Computed values

V5Cr6MoGe4 [C2] by HSE06 (remark: doubtful: it includes the strain energy of another functional's geometry) => formation energy from the elements 0.08 eV/atom
Zr2VCN2 [Imm2] by MACE-MPA-0 (machine-learned potential) => formation energy from the elements -1.21 eV/atom